DFT results

macedonite (lead titanium oxide)
functional: DFT-PBEsol
remark: doubtful
electron effective mass m*: 0.84 m_e

InSbSe3, sheet
functional: DFT-PBE
remark: doubtful
electron affinity: 4.70 eV

Pb2SiGe3 (space group P3m1)
functional: DFT-PBE
calculated density: 6.259 g/cm³
nearest-neighbor distance averaged over all atoms: 2.625 Å
cell parameter a: 4.329 Å
cell parameter along the c axis: 10.80 Å
mean bond length between the Pb site and its 4 nearest neighbours: 2.719 Å

intermetallic Mn2Co3Ni3 (space group P-4m2), +2% strain along the [001] axis, no transverse cell relaxation
functional: DFT-PBE
net magnetic moment μ: 1.36 μ_B/atom

KCo2Ga9 (space group P6/mmm)
functional: DFT-PBEsol
mean atomic volume: 17.2 Å³/atom

HfNiSi (space group F-43m)
functional: PET-OMat-S (machine-learned potential)
mean atomic volume: 16.0 Å³/atom

tin(IV) nitride (space group P31c)
functional: SevenNet-l3i5 (machine-learned potential)
Voigt–Reuss–Hill shear modulus: 41.99 GPa
aggregate Young's modulus Y (VRH): 111.4 GPa
elastic stiffness coefficient c11: 166.0 GPa
elastic stiffness coefficient c12: 81.21 GPa
elastic stiffness coefficient c13: 73.86 GPa
elastic stiffness coefficient c33: 170.2 GPa
observed: Sn3N4 (γ, spinel, Fd-3m): shear modulus 64 GPa (nanoindentation)

intermetallic Li3Mg5 (space group P3m1)
functional: PET-OMat-S (machine-learned potential)
minimum optical phonon frequency ω_min at the Γ point (imaginary modes negative): 47.01 cm-1

zinc arsenide (space group Ia-3), (001) plane strained biaxially by -1%
functional: B3LYP
remark: doubtful: the step to a band edge, which was taken from another method's bands, may not hold here
calculated electronic band gap: 0.85 eV
observed: unstrained Zn3As2 (tetragonal): band gap 0.93 eV (300 K)

tungstic oxide (space group Pm-3m), (001) plane strained biaxially by +3%
functional: DFT-PBEsol
remark: without LO-TO splitting
top zone-centre optical mode: 571 cm-1

θ-aluminium oxide, -1% [001] uniaxial strain
functional: DFT-PBEsol
minimum optical phonon frequency ω_min at the Γ point (imaginary modes negative): 182.8 cm-1
orientationally averaged electronic relative permittivity ε_r,∞: 3.185
n_∞ (orientational average): 1.785
observed: unstrained Al2O3 (phase not stated): electronic permittivity 3.1 (from n squared); unstrained Al2O3 (ruby, R-3c): refractive index 1.77 (ruby)

rutile GeO2 (space group P42/mnm), +6.75% shear strain between [100] and [001]
functional: DFT (LDA)
energy relative to the unstrained structure: 18.46 meV per atom
shear component of the stress tensor: 9.175 GPa

K2TaNbO6 (space group P4mm)
functional: MACE-MPA-0 (machine-learned potential)
formation enthalpy: -2.71 eV atom⁻¹

nickel monosilicide (space group Pmmn), -1.2% [010] uniaxial strain
functional: DFT-PBEsol
density of electronic states g(E) within roughly 0.2 eV on either side of the Fermi level: 0.276 states/eV per atom
average Fermi velocity: 5.766 10⁵ m/s
energy relative to the unstrained structure: 0.185 meV per atom
σ_uniaxial (tensile > 0): -0.628 GPa

Cu3AsSe2S2 (space group Cmm2)
functional: DFT-PBEsol
remark: doubtful: it includes the strain energy of another functional's geometry
formation enthalpy: -0.02 eV atom⁻¹

cobalt titanium fluoride (CoTiF6) (space group Fm-3m)
functional: DFT-PBEsol
remark: not the ground state; without LO-TO splitting
top zone-centre optical mode: 626 cm-1